Computed values

Formula & System & Functional & Remark & d(H_ads–Ru_surf), shortest [Å] & Elevation of the precursor's Hf above the highest non-hydrogen atom of the undisturbed layer [Å] & Total Bader charge of the adsorbed molecule [e] \\
\hline
clean Ru(0001) & bis(cyclopentadienyl)dimethylhafnium adsorbed on a full inhibitor layer of butanal (bound by butanal → C4H7O* + ½ H2; 3.8 per nm²), less one molecule per cell,, 1.57 nm² supercell & r²SCAN+rVV10 & the inhibitors move aside, over an unknown barrier & 2.23 & 0.5 & 0.09 \\